Computed values

anatase cell of 8 TiO2 units in which scandium replaces 2 of the titanium atoms and chlorine replaces 2 of the oxygen atoms, relaxed to zero stress, lowest-energy configuration sampled, SG P1, axes as in ideal anatase, a ≤ b by PBEsol (remark: not checked against measurements; includes local shifts around the defects) -> average polar displacement of Ti along a 0.077 angstrom, polar displacement parallel to b averaged over titanium sites 0.001 angstrom, average Ti polar off-centering along c 0.002 angstrom, P_ion (formal charges) 3.5 μC/cm2
BN [#216], substitutional Sb impurity at the B site (Sb_B), atoms exchanged with reservoirs of the pure elements by rev-vdW-DF2 with HSE06 band edges (remark: not converged with the cell's size; an unsure finite-size correction; not checked against measurements) -> formation energy ΔEf with the Fermi level at the center of the bandgap 14.08 eV, q minimizing the formation energy E_f(q) at EF = Eg/2 above the VBM 2 e